Calculated properties

[r²SCAN] Tl2O (P-3m1): modulus of rigidity = 10 GPa, Young's modulus (Y) = 26 GPa
[r²SCAN] LiC6 (P6/mmm, no. 191): modulus of rigidity = 126 GPa, Young's modulus (Y) = 300 GPa
[r2SCAN+rVV10] Ga15P5Se11 (Cm, no. 8): modulus of rigidity = 26 GPa, Young's modulus (Y) = 65 GPa
[PBEsol] B3 AlAs: modulus of rigidity = 40 GPa, Young's modulus (Y) = 101 GPa [observed: shear modulus = 42.4 GPa, Young's modulus = 116 GPa]
[r²SCAN] TaZrPbTlO6 (R3m, no. 160): modulus of rigidity = 61 GPa, Young's modulus (Y) = 161 GPa
[r²SCAN] MoO3 (Pmc21, no. 26): modulus of rigidity = 40 GPa, Young's modulus (Y) = 84 GPa
[r²SCAN] La2YPo3 (P-3m1): modulus of rigidity = 18 GPa, Young's modulus (Y) = 49 GPa
[r²SCAN] PdY (Cmcm, no. 63): modulus of rigidity = 28 GPa, Young's modulus (Y) = 77 GPa
[r²SCAN] SnMgO2F2 (Pmmm, no. 47): modulus of rigidity = 69 GPa, Young's modulus (Y) = 177 GPa
[r²SCAN] Si3As4 (C2/m, no. 12): modulus of rigidity = 23 GPa, Young's modulus (Y) = 53 GPa
[r²SCAN] TiZr3Hf5 (P-62m, no. 189): modulus of rigidity = 62 GPa, Young's modulus (Y) = 156 GPa
[r2SCAN+rVV10] GaMgB6 (Cmce, no. 64): modulus of rigidity = 123 GPa, Young's modulus (Y) = 292 GPa